amorphous InGaZnO4, O atom (of a hydroxyl; neighbours Zn at 2.08 Å (which has 4 O), Ga at 2.13 Å (5 O), In at 2.18 Å (5 O); H at 0.974 Å; 0.97 Å from the defect) at interstitial H (charge +1; as a hydroxyl; nearest metals Zn at 2.5 Å, Ga at 2.5 Å, In at 2.6 Å, In at 3.4 Å and In at 3.4 Å), 1 eV broadening, energy scale calibrated to ZnO's measured peak; r2SCAN with a full core hole (remark: such values missed their lab check; a learned potential made the glass); oxygen K-edge XAS onset (0.25 Mb cross-section threshold) 533.74 eV; center of gravity of the O K-edge absorption from 528 to 548 eV 539.31 eV; location of the 1st of 2 maxima in the O K-edge absorption cross-section 536.2 eV; energy position of oxygen K-edge XANES peak 2 of 2 539.2 eV